{"formula": "Ca₄SeS₃", "sg": "#65", "xc": "r2SCAN+rVV10", "theoretical least direct gap [eV]": 2.59}
{"formula": "γ-manganese(IV) oxide", "sg": "#12", "xc": "DFT (PBE)", "theoretical least direct gap [eV]": 0.44, "experimental value": "MnO2 (pyrolusite, P42/mnm): band gap 0.25 eV"}
{"formula": "HfThBa₂O₆", "sg": "#148", "xc": "hybrid DFT (HSE06)", "theoretical least direct gap [eV]": 6.03}
{"formula": "hematite (diiron trioxide)", "xc": "HSE06+D3", "theoretical least direct gap [eV]": 3.43, "density [g/cm³]": 5.36, "experimental value": "smallest direct gap 2.58 eV (corundum, photoelectrochemical spectral response), density 5.2 g/cm³ (haematite)"}
{"formula": "AuKSb", "sg": "#63", "xc": "DFT (r2SCAN)", "theoretical least direct gap [eV]": 1.50}
{"formula": "HfPbTl₂S₄", "sg": "#15", "xc": "hybrid DFT (HSE06)", "theoretical least direct gap [eV]": 2.34}
{"formula": "cadmium hafnate (CdHfO₃)", "sg": "#140", "xc": "r2SCANh", "theoretical least direct gap [eV]": 2.49, "density [g/cm³]": 8.88, "energy above competing phases [meV/atom]": 130}
{"formula": "W₃SbS₄Br", "sg": "#157", "xc": "DFT (PBE)", "theoretical least direct gap [eV]": 1.32}